Simulation summary

| Crystal | Symmetry | Case | Functional | Remark | Transverse orbital magnetoresistance Δρ/ρ at Bλ = 100 T nm (averaged over three axes) [%] | Transverse orbital magnetoresistance Δρ/ρ at Bλ = 1000 T nm (averaged over three axes) [%] | Orbital contribution to the longitudinal magnetoresistance at Bλ = 100 T nm, averaged over x, y and z [%] | Orbital contribution to the longitudinal magnetoresistance at Bλ = 1000 T nm, averaged over x, y and z [%] |
|---|---|---|---|---|---|---|---|---|
| Rh7B3 | P63mc, no. 186 | after r2SCAN structural relaxation | LAK + Boltzmann transport with a constant mean free path | not checked against measurements | 3.7 | 59 | 1.0 | 13 |